DFT results

monoclinic AlHfNbO₆ (P2₁/c) was studied in DFT-r2SCAN, where its theoretical density equals 6.88 g/cm3 and its atomization energy per atom equals 6.98 eV/atom. Within DFT-r2SCAN, Na4GaVO4 (R-3m) is found to have a theoretical density of 3.37 g/cm3, an energy relative to the most stable decomposition products of 221 meV/atom, an atomization energy per atom of 4.01 eV/atom and a density of states at the Fermi level of 0.20 per eV per atom. Pd2Ga3Ge (P-4m2) was studied in DFT-r2SCAN, where its theoretical density equals 7.79 g/cm3, its energy relative to the most stable decomposition products equals 72 meV/atom, its atomization energy per atom equals 3.81 eV/atom and its density of states at the Fermi level equals 0.33 per eV per atom. Within DFT-r2SCAN, PdPtBe4 (P4/mmm) is found to have a theoretical density of 9.04 g/cm3, an energy relative to the most stable decomposition products of 128 meV/atom, an atomization energy per atom of 4.60 eV/atom and a density of states at the Fermi level of 0.31 per eV per atom. Within r²SCAN+rVV10, trigonal ordered W₀.₂₅Mo₀.₇₅As₂Te₂ (P3m1) is found to have a theoretical density of 6.70 g/cm3, an energy relative to the most stable decomposition products of 17 meV/atom and an atomization energy per atom of 3.67 eV/atom. Within DFT-r2SCAN, rhombohedral Sc₂MgTiB₄N₂ (R3m) is found to have a theoretical density of 3.88 g/cm3, an energy relative to the most stable decomposition products of 139 meV/atom, an atomization energy per atom of 6.02 eV/atom and a density of states at the Fermi level of 0.24 per eV per atom. ScB4 (P4/mbm) was studied in DFT-r2SCAN, where its theoretical density equals 3.12 g/cm3, its energy relative to the most stable decomposition products equals 24 meV/atom, its atomization energy per atom equals 6.29 eV/atom and its density of states at the Fermi level equals 0.11 per eV per atom. Within DFT-r2SCAN, Ti4VC5 (I4/m) is found to have a theoretical density of 5.10 g/cm3, an energy relative to the most stable decomposition products of 12 meV/atom, an atomization energy per atom of 7.03 eV/atom and a density of states at the Fermi level of 0.26 per eV per atom.